Simulation summary

rev-vdW-DF2 gives the transition state for diffusion of S into the Si-terminated tetragonal MoSi2(112) surface (1.2 S atoms per nm², between the lowest-energy site up to 2.15 Å below the surface and the lowest-energy site 2.15–4.3 Å below it) (remark: the saddle leads to a state with a displaced host atom) a Δz of S from the topmost clean-surface atoms (positive outward) of -3.85 angstrom, a closest sulfur–silicon contact distance of 2.16 angstrom, a closest sulfur–molybdenum contact distance of 2.27 angstrom and a S Bader charge of -1.50 e.